At the PBEsol on HSE06 geometries level, Al on Hf's site next to N on O's site in HfO2 (space group Pca21) (charge +3, spin 1/2, on the O site with 3 Hf at a mean 2.10 Å, about C1 symmetry, nucleus: O with 1 Al at 1.89 Å and 3 Hf at 2.15 to 2.26 Å, 2.59 Å from the atom with the most spin) (remark: the electron may be partly the host's own) shows an a<sub>iso</sub>(¹⁷O) of -0.09 MHz, a ¹⁷O anisotropic HFCC A<sub>aniso</sub> (A∥ = A<sub>iso</sub> + 2A_aniso) of -2.23 MHz, an eQV_zz/h at the ¹⁷O nucleus of -1.88 MHz and an atomic spin population (Voronoi partitioning) of 0.013 electrons.
At the rev-vdW-DF2 level, the transition state for diffusion of S into the Si-terminated IrSi(011) surface (axes b < a < c, 1.3 S atoms/nm², between its most stable site on the surface and that up to 2.15 Å deep) (remark: a whole plane shifted sideways, so it may depend on the slab's size; the saddle leads to a state with a displaced host atom) shows a largest shift in a host atom's position of 1.45 Å and a host strain energy E<sub>strain</sub> of 3.37 eV.
According to r2SCAN+rVV10//rev-vdW-DF2, the dissociation of adsorbed HCHO into HCO* and H* on Ru(0001) carrying 0.6 p-cymene per nm² (1.59 nm² cell, cymene: p-cymene) (remark: the same calculation in rev-vdW-DF2 missed its lab check on clean surfaces' barriers; an adsorbed state may be short-lived) has an E<sub>a</sub> of the reverse step, with the products adsorbed apart as the reference of 0.41 eV.
According to r2SCAN+rVV10, the band of the wag of NH2 bonded to Si (one mode per cell) at the reacting site before the step N-H* + SiMe3(NMe2) → N-SiMe3* + HNMe2 on amorphous Si3N4 with 4.3 NH2 and 4.3 NH per nm² (1.2 nm² cell) (remark: such values missed their lab check in r2SCAN+rVV10; one small patch, and a learned potential made the glass; less sure, as it couples to atoms that were held) has a harmonic frequency of 673 1/cm.
At the GGA-PBEsol level, a single Hf adatom on bare MgO(100) (remark: the same calculation in r2SCAN+rVV10 missed its lab check on metal adatoms) shows an adatom binding energy relative to the free atom (negative = bound) of -2.196 eV.
According to HSE, Ga on Ge's site next to Si on Ge's site in rutile GeO2 (space group P42/mnm) (charge 0, spin 1/2, about Cs symmetry, nucleus: Si with 6 O at 1.74 to 1.84 Å, part of the defect, 1.84 Å from the atom with the most spin) (remark: the isotropic part lacks core polarization) has a ²⁹Si HFC A<sub>xx</sub> (principal value of smallest magnitude) of 18.5 MHz, an intermediate-magnitude principal value of the ²⁹Si hyperfine tensor of 19.7 MHz and a largest-magnitude principal component of A(²⁹Si) of 20.1 MHz.
According to r²SCAN, a free-standing 0.67 nm thick (100) film of NbP (space group I41md) (4 atomic layers, with 2.6 N atoms/nm² adsorbed in an ordered layer on the top face, 300 K, current along [001]) (remark: not checked against measurements; magnetic here, unlike the bulk, perhaps spuriously; functionals differ widely on its moments) has a ballistic conductance divided by width (G<sub>b</sub>/W) of 1.99 G₀/nm, an area-normalized ballistic conductance of 0.230 ×10¹⁵ S/m², a ballistic conductance per area normalized to the bulk value of 9.08, a σ/σ<sub>bulk</sub> (same constant τ) of 5.77, a percentage of ballistic conductance carried by majority-spin electrons of 53 % and a fraction of the adsorbate-free film's ballistic conductance along the same lattice direction of 0.832.
According to optB88-vdW on rev-vdW-DF2 geometries, an ordered monolayer of the phosphonic acid C8H19O3P (R-PO(OH)2 → RPO3H* + H*, R = octyl, H* on a surface anion) on bare tetragonal SrTiO3(001), SrO-ended (packing density 4.95 molecules/nm², 3 per supercell) (remark: not checked against measurements) has a grafting energy per molecule from the vapour onto the ungrafted surface (favourable when negative) of -3.70 eV.
According to BEEF-vdW on rev-vdW-DF2 geometries, an ordered monolayer of the sulfonic acid C18H38O3S (R-SO3H → RSO3* + ½ H2, R = octadecyl) on bare Ir(111) substrate (remark: this kind of calculation missed its lab check) has a molecular areal density of lowest energy per molecule (candidates 3.93, 4.49 and 5.24) of 3.93 molecules/nm².
According to optB88-vdW//rev-vdW-DF2, atomic Al adsorbed on Al/Ni-terminated NiAl(110) precovered with 5.3 Al(CH3) per nm² (A = 0.94 nm²) (remark: the same calculation in rev-vdW-DF2 missed its lab check on clean surfaces) has a ΔE<sub>f</sub> (reference: Al(s)) of 0.04 eV and a weakening of adsorption relative to the clean surface (positive if weaker) of -0.08 eV.
At the RPBE at r2SCAN's lattice level, the Al–C complex (Al<sub>C</sub>–C<sub>i</sub>) in carbon (space group Fd-3m, #227) (charge -2, Cs symmetry, local vibrational mode: the highest of 5 found about its light atoms, mainly a stretch of C-C) (remark: the defect has a further local mode, which wasn't calculated) shows a harmonic vibrational frequency of 1825 1/cm.
At the GGA-PBEsol level, the band of the O-H stretch of OH bonded to Hf (the lower in wavenumber of 2 such; one mode per cell) at the reacting site after the step O-HfCl2(OH)* + H2O → O-HfCl(OH)2* + HCl (earlier: HfCl4 binds at O-H and loses Cl as HCl, then H2O replaces the grafted group's Cl with OH, releasing HCl) on α-cristobalite SiO<sub>2</sub>(101) surface with 4.9 single silanol groups per nm² (simulation cell of 1.6 nm²) (remark: not checked against measurements; the product may have lower forms; rough, from few k-points) shows an absolute IR intensity A per cell (E ∥ surface, both directions summed) of 69 km/mol.